monoclinic ordered Sc0.125Ga0.125Al0.75N (space group C2/m), -0.75% (100) biaxial strain by DFT-PBEsol => first-shell Ga bond distance (max.) 2.143 angstrom, strain along the (100) plane normal 0.595 %
trigonal BaMn2SbBi (space group P3m1) by MACE-MPA-0 (machine-learned potential) => softest optical mode frequency at q = 0 (negative if unstable) 45.53 1/cm
orthorhombic NbZr2O6 (space group Immm) by DFT-r2SCAN => E_f -3.28 eV per atom
InGaAlP3 (space group Imm2) by rSCAN (remark: doubtful: it includes the strain energy of another functional's geometry) => E_f -0.54 eV per atom